According to r2SCAN, LaPt₂GaAl (No. 129) has a nearest neighbours (Pt–Al) of 2.47 Å, a nearest neighbours (Pt–Ga) of 2.58 Å and a nearest neighbours (La–Ga) of 3.32 Å.

At the r2SCAN+rVV10 level, RbMg₄AsP₂ (No. 123) shows a nearest neighbours (Mg–P) of 2.52 Å, a nearest neighbours (Mg–As) of 2.76 Å and a nearest neighbours (Rb–P) of 3.80 Å.